Calculated properties

| Compound | Method | Remark | Atomic adsorption energy with respect to the isolated atom (negative means binding) [eV] |
|---|---|---|---|
| F/Cu(110) (single adatom) | DFT-PBEsol | not checked against measurements | -4.468 |
| Pt/Mo(110) (single adatom) | RPBE | the same calculation in r2SCAN+rVV10 missed its lab check on metal adatoms | -5.699 |